Computed values

Ag1 Ge2 Te4 in P-42m
functional: r2SCAN+rVV10
mean Bader charge (Ag): 0.07 e
mean Bader charge (Ge): 0.40 e
mean Bader charge (Te): -0.22 e

Ir4 Rh1 in I4/m
functional: r²SCAN
volume: 14 Å³/atom

La2Au3Ga in Pmm2
functional: r²SCAN
electrons per atom (filled shells, La 5d): 2.1
band centre from the Fermi level (filled shells, La 5d): -2.70 eV
electrons per atom (filled shells, La 4f): 0.2
band centre from the Fermi level (filled shells, La 4f): -2.05 eV
electrons per atom (filled shells, Au 5d): 9.6
band centre from the Fermi level (filled shells, Au 5d): -4.87 eV

PdCrTiO6 in P42nm
functional: r²SCAN
volume: 10 Å³/atom

Li3NiOF3 in P4/mmm
functional: r2SCAN+U shifted to the HSE06 gap
refractive index at long wavelengths: 1.61
electronic permittivity: 2.59
refractive index at 589 nm: 1.63
birefringence at long wavelengths: 0.120
birefringence at 589 nm: 0.137
Abbe number: 41

BaLaMg2Sn2 in P-3m1
functional: r²SCAN
interband ε2 (0.5 eV): 23
interband ε2 (0.75 eV): 18
interband ε2 (1 eV): 13
interband ε2 (1.25 eV): 18
interband ε2 (1.5 eV): 17
interband ε2 (2 eV): 15

Ga1 Mg3 in I4/mmm
functional: r²SCAN
interband ε2 (3 eV): 5.9
interband ε2 (5 eV): 1.2

Ag1 Mo3 O16 P3 in P-1
functional: r2SCAN+U
mean electron mass: 7.30 m_e

Ca2 Pd2 Sr1 in P4/mbm
functional: r²SCAN
energy of formation: -0.5 eV/atom

Na4Ca2TiP4 in Cc
functional: r²SCAN
energy of formation: -1.0 eV/atom

Ag2 Ba1 Pt1 in R3m
functional: r²SCAN
resistivity times mean free path along worst axis: 40.5 ×10⁻¹⁶ Ω m²

Br6 Cs2 Ga1 Ti1 in Immm
functional: r2SCAN+U+rVV10
energy above hull: 54 meV/atom
density: 4.25 g/cm³

Yb2O2(CO3) in Cmcm
functional: r²SCAN
energy of formation: -2.8 eV/atom

Bi1 Br8 Rb1 Zn2 in R-3
functional: r2SCAN+rVV10
mean Bader basin volume (Rb): 31.4 Å³
mean Bader basin volume (Bi): 22.0 Å³
mean Bader basin volume (Zn): 13.8 Å³
mean Bader basin volume (Br): 37.2 Å³

Br5 Cs1 Cu1 Y1 in C2/c
functional: r2SCAN+rVV10
energy above hull: 70 meV/atom
cohesive energy: 3.73 eV/atom
density: 4.15 g/cm³

Co1 Fe1 Li3 O5 in C2/m
functional: r2SCAN+U
nearest neighbours (Fe–O): 1.85 Å
nearest neighbours (Co–O): 1.91 Å
nearest neighbours (Li–O): 1.95 Å

Nb3Sb(PO4)6 in R3
functional: r²SCAN
mean Bader basin volume (Nb): 8.9 Å³
mean Bader basin volume (Sb): 15.7 Å³
mean Bader basin volume (P): 2.8 Å³
mean Bader basin volume (O): 16.6 Å³

Bi1 Eu2 In1 O7 in Imma
functional: r²SCAN
energy of formation: -2.2 eV/atom

Ag4Au7Zn in P-1
functional: r²SCAN
mean Bader charge (Ag): 0.22 e
mean Bader charge (Au): -0.22 e
mean Bader charge (Zn): 0.63 e

Hf3 Pd3 Sb4 in I-43d
functional: r²SCAN
quadrupole coupling size (Sb): 162 MHz
highest NQR line (Sb): 48.5 MHz

MnNi9Sn2 in P4/mmm
functional: r²SCAN
elastic constant (C11): 259 GPa
elastic constant (C12): 145 GPa
elastic constant (C13): 147 GPa
elastic constant (C33): 253 GPa
elastic constant (C44): 115 GPa
elastic constant (C66): 115 GPa

Li1 Rb3 Se8 U3 in R-3m
functional: r2SCAN+rVV10
sizes of spin moments (with spin-orbit coupling, U): 1.87 μB
net spin moment (with spin-orbit coupling): 5.68 μB per formula unit

Ca1 P2 Pd3 in C2/m
functional: r²SCAN
resistivity times mean free path along worst axis: 21.4 ×10⁻¹⁶ Ω m²

Cl6 Pt1 S2 in P-1
functional: r2SCAN+rVV10 shifted to the HSE06 gap
refractive index at long wavelengths: 2.13
electronic permittivity: 4.54
refractive index at 589 nm: 2.24
birefringence at long wavelengths: 0.274
birefringence at 589 nm: 0.313
Abbe number: 12

AgPtO2 in P2/m
functional: r2SCAN shifted to the HSE06 gap
refractive index at 589 nm (nearly perpendicular to the bc plane): 3.16
refractive index at 589 nm (along b): 3.17
refractive index at 589 nm (at 5° from c): 3.47

C1 Ge3 Ti5 in P6_3/mcm
functional: r²SCAN
shear modulus: 111 GPa
Young's modulus: 267 GPa
Poisson ratio: 0.21
density: 6.01 g/cm³
hydrostatic bulk modulus: 151 GPa
universal anisotropy index: 0.01

Er1 Mn2 in P6_3/mmc
functional: r²SCAN
reflectance (450 nm): 47 %
reflectance (550 nm): 49 %
reflectance (633 nm): 53 %
reflectance (650 nm): 54 %

Au6 In1 Sr12 in Im-3
functional: r²SCAN
energy of formation: -0.6 eV/atom

Cd2ZrF8·6H2O in C2/c
functional: r2SCAN+rVV10
electron mass (at 3° from the normal to the ab plane): 0.56 m_e
electron mass (along b): 0.57 m_e
electron mass (at 3° from a): 0.58 m_e

Ba5 H2 O6 in P-3m1
functional: r2SCAN+rVV10 shifted to the HSE06 gap
refractive index at long wavelengths: 1.83
electronic permittivity: 3.34
refractive index at 589 nm: 1.86
birefringence at long wavelengths: 0.008
birefringence at 589 nm: 0.011
Abbe number: 30

F4 Pd1 in Fdd2
functional: r²SCAN
energy above hull: 0.0 meV/atom
cohesive energy: 2.89 eV/atom
density: 4.84 g/cm³

Au4 In1 Pd5 in P4/mmm
functional: r²SCAN
field gradient Vzz (In): 2.00 ×10²¹ V/m²
field gradient's asymmetry (In): 0.00
quadrupole coupling size (In): 37.4 MHz
highest NQR line (In): 6.23 MHz